Relaxed structures from a DFT study of anatase TiO2 with 1 S for O in 16 formula units; stress-free

They can include metastable forms, forms that only their symmetry keeps from distorting, and reference structures, such as a clean host or a free molecule. Many lattices were held, and may come from another functional. Learned potentials proposed many of the starting structures, and made any amorphous part.

A crystal, started in the anatase structure (31 O, 1 S and 16 Ti atoms), relaxed in PBEsol with the lattice free:
48
Lattice="7.6137 0.0029 0.0003 0.0029 7.5501 0.0293 0.0004 0.0368 9.6083" pbc="T T T"
Ti 7.604 7.526 0.029
O 3.901 1.897 0.41
O 7.532 1.897 0.414
O 0.086 5.644 0.418
O 3.733 5.646 0.416
O 0.055 3.779 2.006
O 3.772 3.783 2.005
O 4.148 7.48 1.96
O 7.295 7.482 1.966
Ti 3.969 1.987 2.351
Ti 7.477 1.986 2.365
Ti 3.842 5.716 2.442
Ti 7.597 5.715 2.442
S 1.917 1.108 2.678
O 1.912 5.742 2.84
O 5.718 1.857 2.908
O 5.719 5.481 2.887
O 0.011 2.054 4.413
O 3.813 2.052 4.416
O 0.012 5.759 4.419
O 3.812 5.766 4.418
Ti 1.908 5.745 4.829
Ti 5.716 5.71 4.828
Ti 5.648 1.948 4.883
Ti 1.847 1.963 4.889
O 5.717 0.057 5.224
O 1.917 3.854 5.249
O 1.902 0.031 5.324
O 5.72 3.846 5.28
O 1.901 1.939 6.835
O 5.702 1.938 6.839
O 5.717 5.716 6.832
O 1.909 5.699 6.868
Ti 5.722 0.037 7.225
Ti 1.917 3.833 7.237
Ti 5.725 3.844 7.246
Ti 1.912 0.03 7.258
O 0.006 0.044 7.632
O 3.81 0.042 7.631
O 0.005 3.823 7.638
O 3.817 3.828 7.638
O 1.911 3.744 9.207
O 5.719 3.874 9.225
O 5.719 7.52 9.195
O 1.908 0.081 9.256
Ti 0.016 3.819 9.591
Ti 3.806 3.825 9.587
Ti 3.83 7.559 9.633

A crystal, started in the anatase structure (31 O, 1 S and 16 Ti atoms), relaxed in r2SCAN+rVV10 with the lattice free:
48
Lattice="7.6308 0.0025 0.002 0.0024 7.5518 0.0246 0.0025 0.0308 9.5925" pbc="T T T"
O 3.934 1.898 0.402
O 7.526 1.898 0.408
O 0.1 5.649 0.412
O 3.729 5.651 0.41
O 0.063 3.779 2.002
O 3.771 3.783 2.002
O 4.176 7.483 1.957
O 7.292 7.485 1.964
Ti 3.982 1.987 2.345
Ti 7.486 1.986 2.361
Ti 3.851 5.718 2.437
Ti 7.613 5.717 2.437
S 1.92 1.132 2.648
O 1.916 5.743 2.831
O 5.73 1.903 2.906
O 5.731 5.468 2.874
O 0.011 2.036 4.413
O 3.822 2.032 4.418
O 0.01 5.754 4.41
O 3.821 5.762 4.411
Ti 1.912 5.734 4.815
Ti 5.729 5.7 4.815
Ti 1.849 1.946 4.878
Ti 5.658 1.941 4.882
O 5.731 0.051 5.211
O 1.921 3.845 5.233
O 1.905 0.023 5.313
O 5.732 3.84 5.27
O 1.909 1.932 6.828
O 5.717 1.933 6.838
O 5.734 5.712 6.82
O 1.916 5.693 6.86
Ti 1.921 0.025 7.25
Ti 5.74 0.029 7.215
Ti 1.925 3.827 7.222
Ti 5.741 3.842 7.24
O 0.008 0.039 7.617
O 3.822 0.036 7.617
O 0.008 3.819 7.621
O 3.828 3.825 7.622
O 1.915 0.086 9.242
O 1.918 3.726 9.194
O 5.734 3.889 9.214
O 5.734 7.498 9.176
Ti 0.021 3.817 9.573
Ti 3.815 3.823 9.57
Ti 3.844 7.558 9.612
Ti 7.621 7.561 9.617

A crystal, started in the anatase structure (Ti16SO31), relaxed in LDA with the lattice free:
{"group": "Pm", "cell": {"a": 7.492, "b": 7.548, "c": 9.522, "beta": 90.44}, "sites": [["O", "1a", 0.2406, 0, 0.2926], ["O", "1a", 0.2484, 0, 0.7125], ["O", "1a", 0.4923, 0, 0.5443], ["O", "1a", 0.509, 0, 0.9572], ["O", "1a", 0.7466, 0, 0.7108], ["O", "1a", 0.9939, 0, 0.9637], ["O", "1a", 0.9982, 0, 0.5537], ["O", "1b", 0.0093, 0.5, 0.9542], ["O", "1b", 0.2464, 0.5, 0.7087], ["O", "1b", 0.2771, 0.5, 0.2977], ["O", "1b", 0.4917, 0.5, 0.9592], ["O", "1b", 0.4935, 0.5, 0.5475], ["O", "1b", 0.7467, 0.5, 0.7112], ["O", "1b", 0.7575, 0.5, 0.3016], ["O", "1b", 0.9949, 0.5, 0.543], ["O", "2c", 0.0099, 0.2946, 0.2016], ["O", "2c", 0.2386, 0.2496, 0.4579], ["O", "2c", 0.2523, 0.239, 0.0412], ["O", "2c", 0.497, 0.2503, 0.7931], ["O", "2c", 0.5005, 0.2437, 0.2074], ["O", "2c", 0.7293, 0.2495, 0.4583], ["O", "2c", 0.7493, 0.2611, 0.0417], ["O", "2c", 0.9977, 0.25, 0.7938], ["S", "1a", 0.8587, 0, 0.2781], ["Ti", "1a", 0.2417, 0, 0.5006], ["Ti", "1a", 0.4961, 0, 0.7517], ["Ti", "1a", 0.7427, 0, 0.5077], ["Ti", "1a", 0.9995, 0, 0.7557], ["Ti", "1b", 0.2461, 0.5, 0.5001], ["Ti", "1b", 0.4948, 0.5, 0.7528], ["Ti", "1b", 0.744, 0.5, 0.507], ["Ti", "1b", 0.9988, 0.5, 0.7516], ["Ti", "2c", 0.0029, 0.2524, 0], ["Ti", "2c", 0.2454, 0.2534, 0.2515], ["Ti", "2c", 0.4987, 0.2489, 0.9971], ["Ti", "2c", 0.7399, 0.269, 0.2454]]}
